Simulation summary

Formula & Symmetry & Case & Method & Remark & Result \\
\hline
NiAuF & Cmc2$_{1}$ & (021) slab, top layer Au, then Au and Ni & r²SCAN & - & work function Φ 4.30 eV \\
Zr$_{0.625}$Ce$_{0.375}$O$_{2}$ & P4$_{2}$/nmc & statistically disordered mixed crystal & r²SCAN & - & average Zr–O nearest-neighbor distance 2.25 Å; average Ce–O nearest-neighbor distance 2.34 Å \\
ZrOS & P213 & interstitial H & HSE & - & (+/-) level relative to the valence band maximum 2.85 eV; (+/-) level's depth below the conduction band minimum 0.69 eV \\
bytízite (Cu$_{3}$SbSe$_{3}$) & - & Se-on-Sb antisite defect (Se$_{\mathrm{Sb}}$) & HSE & - & (+/-) level relative to the valence band maximum 0.22 eV; (+/-) level's depth below the conduction band minimum 1.10 eV \\
ordered ZnTe$_{0.25}$Se$_{0.75}$ & R3m & Zn vacancy defect (Vac$_{\mathrm{Zn}}$), 3a (0, 0, 0), allowed μ$_{i}$ giving the lowest defect ΔH$_{f}$ & r2SCAN+rVV10 with HSE06 band edges & further charges may be stable & ΔH$_{f}$ (E$_{F}$ = E$_{VBM}$ + E$_{g}$/2) 0.64 eV \\
EuUI$_{6}$ & C2/c & (010) slab, top layer 2 I, then EuUI$_{4}$ & r2SCAN+rVV10 & - & work function Φ 5.54 eV \\
monoclinic gallium oxide & - & H–vacancy defect pair (H$_{\mathrm{i}}$–Vac$_{\mathrm{Ga}}$) & HSE & the host may rearrange around v_Ga–H_i(+1); v_Ga–H_i can rearrange into a lower defect & metastable (+/0) level relative to the valence band maximum 1.96 eV; metastable (+/0) level's depth below the conduction band minimum 2.22 eV \\
ordered MgSe$_{0.75}$S$_{0.25}$ & Pmn2$_{1}$ & Cr on the Mg site (Cr$_{\mathrm{Mg}}$), Wyckoff position 2a (0, 0.15, 0) & HSE & - & (+/0) level relative to the valence band maximum 0.98 eV; (+/0) level's depth below the conduction band minimum 2.88 eV; (0/-) level relative to the valence band maximum 3.05 eV; (0/-) level's depth below the conduction band minimum 0.81 eV \\
Sc$_{6}$WO$_{12}$ & R$\bar{3}$ & (0001) slab, top layer 3 O, then 3 O and 3 Sc & r²SCAN & - & perpendicular relaxation of the outermost oxygen atoms away from the slab's central plane -0.07 Å \\
niobium & - & (110) slab, top layer Nb, then Nb & r²SCAN & - & isotropic surface stress f (tensile positive) 2.6 N/m \\
CuIn3P2Te2 & P-4m2 & Mg on Cu's site & HSE & - & (+/0) level relative to the valence band maximum 0.80 eV; (+/0) level's depth below the conduction band minimum 0.00 eV \\
PdSiS$_{3}$ & C2/m & (100) slab, top layer S, then S and Pd, from the bulk band edges & r2SCAN+rVV10 & - & ionization energy 6.12 eV \\
Zr(Te$_{0.7405}$S$_{0.2595}$)$_{2}$ & P$\bar{3}$m1 & statistically disordered mixed crystal & r2SCAN+rVV10 & - & mixing enthalpy 15.3 meV atom⁻¹; interaction parameter Ω 0.120 eV per shared site; crystal density 5.57 g/cc; volume in excess of the Vegard's law prediction 3.0 % \\
calcium pyrovanadate & C2/m & (001) slab, top layer a half-occupied layer of Ca, then 2 O & r²SCAN & - & perpendicular relaxation of the outermost calcium atoms away from the slab's central plane -1.51 Å \\
Hf$_{2}$MnFe$_{3}$ & R$\bar{3}$m & (0001) slab, top layer a half-occupied layer of Hf, then 3 Fe & r²SCAN & - & work function Φ 3.44 eV \\
CuAlTeSe & Cc & (110) slab, top layer Cu, then Te and Cu, from the bulk band edges & HSE & - & ionization energy 5.50 eV \\
monoclinic zirconia & P2$_{1}$/c & H–Ca defect pair (H$_{\mathrm{i}}$–Ca$_{\mathrm{Zr}}$) & r²SCAN & the host may rearrange around Ca_Zr–H_i(+1) & (+/-) level relative to the valence band maximum 0.33 eV \\
AuIn2 & P21/m & (001) surface, ending in half a plane of In over Au and, on the other side, ending in half a plane of In over In & r²SCAN & - & average surface energy 0.62 J/m2; half the trace of the mean surface stress tensor (tensile positive) 0.7 N/m \\
YCrI$_{6}$ & C2 & - & r2SCAN+U+rVV10 & - & size of the spin moment per chromium atom with spin-orbit interaction included 3.22 μB; net spin magnetisation including spin-orbit coupling 3.02 μB per formula unit \\
LaSb3O9 & Cmcm & W on Sb's site, site 8f at 0 0.38 0.59 & r2SCAN with HSE06 band edges & further charges may be stable & ZPL energy for hole capture by the 0 charge state 3.11 eV; relaxation energy E$_{rel}$ (hole capture, initial charge 0) 0.88 eV; average vibrational quantum for hole capture by a center of charge 0 82 meV; lower bound to the Huang-Rhys S factor for hole capture at a centre in charge state 0 10.8; classical hole capture barrier (q = 0) 1.41 eV; emission peak energy for radiative hole capture in charge state 0 2.23 eV \\
GaGeCl & Cmcm & - & r2SCAN+rVV10 & - & ΔH$_{f}$ -0.61 eV per atom \\
alpha-alumina & R$\bar{3}$c & N–Ga defect pair (N$_{\mathrm{O}}$–Ga$_{\mathrm{Al}}$) & PBE0 & - & (3+/2+) level relative to the valence band maximum 1.35 eV; (2+/+) level relative to the valence band maximum 1.57 eV; (+/0) level relative to the valence band maximum 1.68 eV; (0/-) level relative to the valence band maximum 3.10 eV \\
AmSe$_{2}$Cl$_{2}$ & C2/m & - & r2SCAN+rVV10 & - & theoretical monolayer energy gap 0.00 eV; theoretical single-layer bandgap for one spin direction 1.67 eV \\
P$_{2}$S$_{7}$ & P2$_{1}$/c & As on the S site (As$_{\mathrm{S}}$), on the 4e position, fractional coordinates 0.4, 0.74, 0.66 & r2SCAN+rVV10 with HSE06 band edges & - & number of unpaired spins in charge state +1 0.00; number of unpaired spins in charge state 0 1; number of unpaired spins in charge state -1 0.00 \\